Simulation summary

Task: estimate the r2SCAN+SOC result for SrPd2Sb [Pnma] (remark: doubtful: it includes the strain energy of another functional's geometry).
Answer: energy of formation -0.84 eV/atom

Task: estimate the PBEsol result for Au2InTm2 [P4/mbm, no. 127].
Answer: energy of formation -0.78 eV/atom